DFT results

Calculations on Al2Ga2N3As (P3m1) (-1% uniaxial strain parallel to [11-20]) with DFT-PBE yield a density of states within about 0.2 eV of the Fermi level of 0.158 states/eV per atom, an energy relative to the unstrained cell of 0.758 meV/atom and a uniaxial stress, positive in tension of -1.556 GPa.

Calculations on Pt2LaKSb2 (Pmm2) ((001) biaxial strain, ε = -1.5%) with DFT-PBE yield a density of states within about 0.2 eV of the Fermi level of 0.558 states/eV per atom, an energy relative to the unstrained cell of 3.123 meV/atom and a mean in-plane stress, positive in tension of -1.227 GPa.

With DFT-PBEsol, we obtain for CaF2-type Ga2Pt a density of states within about 0.2 eV of the Fermi level of 0.378 states/eV per atom, a mean Fermi velocity of 10.69 10⁵ m/s, a shear modulus (Hill average) of 23.66 GPa, a Young's modulus (Hill average) of 67.00 GPa, an elastic constant C11 of 155.5 GPa and an elastic constant C12 of 121.7 GPa.

Calculations on hcp La (P6_3/mmc) (-2.4% uniaxial strain parallel to [11-20]) with r2SCAN+D3(BJ) yield a density of states within about 0.2 eV of the Fermi level of 1.791 states/eV per atom, a mean Fermi velocity of 3.673 10⁵ m/s, an energy relative to the unstrained cell of 2.562 meV/atom and a uniaxial stress, positive in tension of -0.844 GPa.

With WC, we obtain for TaSi (Cmmm) a density of states within about 0.2 eV of the Fermi level of 0.414 states/eV per atom and a mean Fermi velocity of 8.283 10⁵ m/s.

With DFT-PBEsol, we obtain for TaNbP2 (Pmm2) (+1.6% uniaxial strain along [010]) a density of states within about 0.2 eV of the Fermi level of 0.171 states/eV per atom.

With DFT-PBEsol, we obtain for La2ZnPbSi2 (Imm2) a density of states within about 0.2 eV of the Fermi level of 0.381 states/eV per atom.

Calculations on SnHfS4 (Cmmm) ((001) biaxial strain, ε = +1%) with DFT (LDA) (remark: doubtful) yield a density of states within about 0.2 eV of the Fermi level of 0.109 states/eV per atom.